Formula	Space group	System	Theory	Remark	Energy of substitution [eV]
Mo3Al2C	P4132	Mn substituting for Mo, 1 in 12	HSE06	doubtful: the cell isn't fully relaxed	0.0
NaMoO<sub>2</sub>	P-1	Ta<sub>Mo</sub> defect (site 2 of 2), 1/8 substitution	optPBE-vdW	doubtful: it includes the strain energy of another functional's geometry	-0.9
Hf2Zr3Se10	P-1	As substituting for Se (site 3 of 5), 1 in 20	PET-OMAD-S+D3(BJ) (machine-learned potential)	-	1.8
Sc<sub>2</sub>AuAg<sub>3</sub>	P4mm	In<sub>Au</sub> defect, 1/4 substitution	r2SCAN	doubtful	0.9
MgB4	No. 62	Cu dopant on a B site (6-fold site), 1 out of 32	r2SCAN+rVV10	-	3.0
pyrite-type PbO2	Pa-3	Ga substituting for Pb, 1 in 8	SevenNet-l3i5 (machine-learned potential)	-	-0.5
HgZn<sub>2</sub>S<sub>3</sub>	R3m	Mg<sub>Zn</sub> defect (site 1 of 2), 1/8 substitution	r2SCAN	-	-1.4
NbW<sub>2</sub>MoS<sub>8</sub>	Pmm2	Fe<sub>W</sub> defect (site 2 of 2), 1/4 substitution	rev-vdW-DF2	-	2.5
ZrSn3S5Se3	P3m1	N substituting for S (site 3 of 5), 1 in 15	rVV10	-	1.7
Pd<sub>13</sub>Al<sub>9</sub>	P-3m1	Pt<sub>Pd</sub> defect (site 1 of 4), 1/26 substitution	SCAN+rVV10	doubtful: it includes the strain energy of another functional's geometry	-0.1
Ba2Al3	P-1	Hg substituting for Al (site 1 of 2), 1 in 18	r2SCAN	-	-0.4
magnesium metasilicate perovskite	-	Co<sub>Mg</sub> defect, 1/8 substitution	HSE06	-	2.9
LaZnSi	P6<sub>3</sub>/mmc	Li<sub>Zn</sub> defect, 1/12 substitution	HSE06	-	0.5
Ti<sub>4</sub>CoCu<sub>3</sub>	P4mm	Mg<sub>Ti</sub> defect (site 1 of 3), 1/16 substitution	r2SCAN	-	0.6
Cd2MnHgTe4	Pmm2	Bi substituting for Mn, 1 in 4	LDA	doubtful: it includes the strain energy of another functional's geometry	1.0
Hf<sub>3</sub>TiS<sub>5</sub>Se<sub>3</sub>	Cm	Br<sub>Se</sub> defect (next to 2 Hf and 1 Ti), 1/9 substitution	r2SCAN+D3(BJ)-ATM	-	-0.6
Cd<sub>3</sub>HgTe<sub>4</sub>	I-42m	Se<sub>Te</sub> defect, 1/16 substitution	PBEsol	-	-0.2
Sn<sub>2</sub>TiO<sub>4</sub>	P4<sub>2</sub>/mbc	Tl<sub>Sn</sub> defect, 1/8 substitution	r2SCAN+rVV10	-	1.2
RbKFe<sub>2</sub>Se<sub>4</sub>	C2	Ni<sub>Fe</sub> defect (site 2 of 2), 1/8 substitution	r2SCAN	-	1.0
Ti<sub>2</sub>InN MAX phase	-	Be<sub>In</sub> defect, 1/8 substitution	MS1	doubtful: it includes the strain energy of another functional's geometry	0.8
orthorhombic copper germanium selenide	-	Ru<sub>Cu</sub> defect, 1/10 substitution	HSE06	-	2.0
MgMoIr<sub>2</sub>	P4/mmm	Pd<sub>Ir</sub> defect, 1/16 substitution	HSE06	-	-0.1
chalcopyrite cadmium silicon arsenide	-	Be<sub>Cd</sub> defect, 1/8 substitution	HSE06	-	0.3
HfZrPtSe<sub>6</sub>	P3m1	Sb<sub>Se</sub> defect (site 6 of 6), 1/24 substitution	vdW-DF3-opt1	doubtful: it includes the strain energy of another functional's geometry	0.7